LDA predicts that Ba2 Ga1 O1 Sr1 (P4/mmm, tetragonal) has an elastic stiffness coefficient c33 of 87.72 GPa, an elastic stiffness coefficient c44 of 25.53 GPa, a Poisson's ratio from the Hill-averaged bulk and shear moduli of 0.264, a longitudinal acoustic velocity (polycrystalline average) of 3.860 km s⁻¹, an aggregate shear-wave velocity VS of 2.187 km s⁻¹ and a Debye temperature ΘD from the average sound velocity of 238.1 K.
rev-vdW-DF2 predicts that As2 S2 Se1 (R-3m, rhombohedral) has an elastic stiffness coefficient c33 of 41.89 GPa, an elastic stiffness coefficient c44 of 23.48 GPa and a Poisson's ratio from the Hill-averaged bulk and shear moduli of 0.227.
rev-vdW-DF2 predicts that tungsten diarsenide (I4/mcm, tetragonal) has an elastic stiffness coefficient c33 of 228.8 GPa, an elastic stiffness coefficient c44 of 65.32 GPa, a Poisson's ratio from the Hill-averaged bulk and shear moduli of 0.301, a longitudinal acoustic velocity (polycrystalline average) of 4.829 km s⁻¹, an aggregate shear-wave velocity VS of 2.578 km s⁻¹ and a Debye temperature ΘD from the average sound velocity of 332.3 K.
r2SCAN predicts that Al4 Co2 Ni1 (R-3m, rhombohedral) has an elastic stiffness coefficient c33 of 275.4 GPa, an elastic stiffness coefficient c44 of 95.81 GPa, a Poisson's ratio from the Hill-averaged bulk and shear moduli of 0.238, a longitudinal acoustic velocity (polycrystalline average) of 7.433 km s⁻¹, an aggregate shear-wave velocity VS of 4.359 km s⁻¹ and a Debye temperature ΘD from the average sound velocity of 616.6 K.
PBEsol gives In2 Pd6 Sc1 (P-62m, hexagonal) an elastic stiffness coefficient c33 of 181.2 GPa, an elastic stiffness coefficient c44 of 32.77 GPa, a Poisson's ratio from the Hill-averaged bulk and shear moduli of 0.373, a longitudinal acoustic velocity (polycrystalline average) of 4.416 km s⁻¹, an aggregate shear-wave velocity VS of 1.988 km s⁻¹ and a Debye temperature ΘD from the average sound velocity of 263.6 K.
HSE12 predicts that B2 Cu1 La2 N2 Rh1 (P-4m2, tetragonal) has an elastic stiffness coefficient c33 of 228.3 GPa, an elastic stiffness coefficient c44 of 68.86 GPa, a Poisson's ratio from the Hill-averaged bulk and shear moduli of 0.311, a longitudinal acoustic velocity (polycrystalline average) of 5.671 km s⁻¹, an aggregate shear-wave velocity VS of 2.969 km s⁻¹ and a Debye temperature ΘD from the average sound velocity of 413.3 K.
r2SCAN gives Cu1 O4 Y2 (I4/mmm, tetragonal) (on the lattice of Ce2CuO4) an elastic stiffness coefficient c33 of 209.6 GPa, an elastic stiffness coefficient c44 of 13.16 GPa and a Poisson's ratio from the Hill-averaged bulk and shear moduli of 0.316.
PBEsol predicts that C2 Se1 Sn1 Zr4 (P-6m2, hexagonal) has an elastic stiffness coefficient c33 of 273.9 GPa, an elastic stiffness coefficient c44 of 114.7 GPa, a Poisson's ratio from the Hill-averaged bulk and shear moduli of 0.229, a longitudinal acoustic velocity (polycrystalline average) of 6.210 km s⁻¹, an aggregate shear-wave velocity VS of 3.683 km s⁻¹ and a Debye temperature ΘD from the average sound velocity of 474.1 K.
r2SCAN gives Nb2 O9 Sr3 Ti1 (P-3m1, trigonal) an elastic stiffness coefficient c33 of 298.9 GPa, an elastic stiffness coefficient c44 of 115.7 GPa, a Poisson's ratio from the Hill-averaged bulk and shear moduli of 0.271, a longitudinal acoustic velocity (polycrystalline average) of 7.600 km s⁻¹, an aggregate shear-wave velocity VS of 4.258 km s⁻¹ and a Debye temperature ΘD from the average sound velocity of 603.9 K.
PBEsol gives Cs1 Na2 P1 (R-3m, rhombohedral) (on the lattice of CsNa2As) an elastic stiffness coefficient c33 of 15.81 GPa, an elastic stiffness coefficient c44 of 4.75 GPa, a Poisson's ratio from the Hill-averaged bulk and shear moduli of 0.202, a longitudinal acoustic velocity (polycrystalline average) of 2.943 km s⁻¹, an aggregate shear-wave velocity VS of 1.799 km s⁻¹ and a Debye temperature ΘD from the average sound velocity of 183.6 K.
rev-vdW-DF2 gives CdB2C8N8 (P-3m1) an elastic stiffness coefficient c33 of 27.88 GPa, an elastic stiffness coefficient c44 of 5.62 GPa and a Poisson's ratio from the Hill-averaged bulk and shear moduli of 0.333.
PBEsol predicts that Pt2Tl3 (P-3m1) has an elastic stiffness coefficient c33 of 175.8 GPa, an elastic stiffness coefficient c44 of 29.48 GPa, a Poisson's ratio from the Hill-averaged bulk and shear moduli of 0.396, a longitudinal acoustic velocity (polycrystalline average) of 2.888 km s⁻¹, an aggregate shear-wave velocity VS of 1.200 km s⁻¹ and a Debye temperature ΘD from the average sound velocity of 144.9 K.
r2SCAN+D3(BJ) gives Mo1 S7 Te1 W3 (P3m1, trigonal) an elastic stiffness coefficient c33 of 54.68 GPa, an elastic stiffness coefficient c44 of 17.13 GPa and a Poisson's ratio from the Hill-averaged bulk and shear moduli of 0.210.
PBEsol gives Cu4 W1 (I4/m, tetragonal) an elastic stiffness coefficient c33 of 274.3 GPa, an elastic stiffness coefficient c44 of 70.76 GPa, a Poisson's ratio from the Hill-averaged bulk and shear moduli of 0.410, a longitudinal acoustic velocity (polycrystalline average) of 4.611 km s⁻¹, an aggregate shear-wave velocity VS of 1.796 km s⁻¹ and a Debye temperature ΘD from the average sound velocity of 262.9 K.
r2SCAN predicts that Co6 Mo1 Ni3 Ti2 (R3m, rhombohedral) has an elastic stiffness coefficient c33 of 462.8 GPa, an elastic stiffness coefficient c44 of 108.8 GPa, a Poisson's ratio from the Hill-averaged bulk and shear moduli of 0.284, a longitudinal acoustic velocity (polycrystalline average) of 6.792 km s⁻¹, an aggregate shear-wave velocity VS of 3.730 km s⁻¹ and a Debye temperature ΘD from the average sound velocity of 552.8 K.
vdW-DF2 gives Al2 In1 Zr1 (P4/mmm, tetragonal) an elastic stiffness coefficient c33 of 121.1 GPa, an elastic stiffness coefficient c44 of 31.74 GPa, a Poisson's ratio from the Hill-averaged bulk and shear moduli of 0.333, a longitudinal acoustic velocity (polycrystalline average) of 4.522 km s⁻¹, an aggregate shear-wave velocity VS of 2.264 km s⁻¹ and a Debye temperature ΘD from the average sound velocity of 277.0 K.
r2SCAN gives Au2 Nb2 Ta1 (I4/mmm, tetragonal) an elastic stiffness coefficient c33 of 286.4 GPa, an elastic stiffness coefficient c44 of 70.92 GPa, a Poisson's ratio from the Hill-averaged bulk and shear moduli of 0.344, a longitudinal acoustic velocity (polycrystalline average) of 4.451 km s⁻¹, an aggregate shear-wave velocity VS of 2.172 km s⁻¹ and a Debye temperature ΘD from the average sound velocity of 278.9 K.
PBEsol gives O2 Sb2 Te1 (I4/mmm, tetragonal) an elastic stiffness coefficient c33 of 98.86 GPa, an elastic stiffness coefficient c44 of 22.20 GPa, a Poisson's ratio from the Hill-averaged bulk and shear moduli of 0.326, a longitudinal acoustic velocity (polycrystalline average) of 4.181 km s⁻¹, an aggregate shear-wave velocity VS of 2.123 km s⁻¹ and a Debye temperature ΘD from the average sound velocity of 269.0 K.
r2SCAN gives Mg2InSbO6 (R3) an elastic stiffness coefficient c33 of 272.7 GPa, an elastic stiffness coefficient c44 of 87.55 GPa, a Poisson's ratio from the Hill-averaged bulk and shear moduli of 0.276, a longitudinal acoustic velocity (polycrystalline average) of 7.132 km s⁻¹, an aggregate shear-wave velocity VS of 3.966 km s⁻¹ and a Debye temperature ΘD from the average sound velocity of 587.9 K.
r2SCAN gives La2 Ni3 Pt1 (R-3m, rhombohedral) (on the lattice of Ca2PtNi3) an elastic stiffness coefficient c33 of 242.1 GPa, an elastic stiffness coefficient c44 of 49.81 GPa, a Poisson's ratio from the Hill-averaged bulk and shear moduli of 0.360, a longitudinal acoustic velocity (polycrystalline average) of 4.657 km s⁻¹, an aggregate shear-wave velocity VS of 2.176 km s⁻¹ and a Debye temperature ΘD from the average sound velocity of 290.0 K.
LDA gives TaF4 (I4/mmm) an elastic stiffness coefficient c33 of 74.66 GPa, an elastic stiffness coefficient c44 of 24.27 GPa and a Poisson's ratio from the Hill-averaged bulk and shear moduli of 0.252.
r2SCAN predicts that Cd1 Ge1 K2 O4 (I-4, tetragonal) has an elastic stiffness coefficient c33 of 45.74 GPa, an elastic stiffness coefficient c44 of 25.32 GPa, a Poisson's ratio from the Hill-averaged bulk and shear moduli of 0.364, a longitudinal acoustic velocity (polycrystalline average) of 4.269 km s⁻¹, an aggregate shear-wave velocity VS of 1.974 km s⁻¹ and a Debye temperature ΘD from the average sound velocity of 259.2 K.
HSE06 gives As1 B2 K1 O6 (R-3, rhombohedral) (on the lattice of KB2SbO6) an elastic stiffness coefficient c33 of 39.15 GPa, an elastic stiffness coefficient c44 of 15.83 GPa and a Poisson's ratio from the Hill-averaged bulk and shear moduli of 0.164.
HSE06 gives Sr2In6Si (P-3m1) an elastic stiffness coefficient c33 of 66.85 GPa, an elastic stiffness coefficient c44 of 19.90 GPa, a Poisson's ratio from the Hill-averaged bulk and shear moduli of 0.292, a longitudinal acoustic velocity (polycrystalline average) of 3.326 km s⁻¹, an aggregate shear-wave velocity VS of 1.802 km s⁻¹ and a Debye temperature ΘD from the average sound velocity of 198.8 K.